[r2SCAN meta-GGA] GeO8Zr3 (No. 47), +3% uniaxial strain along [010]: CBM effective mass = 0.37 m_e
[PBE+D3(BJ)] GePtS2Se2 (No. 156): mean atomic volume = 20.1 Å3/atom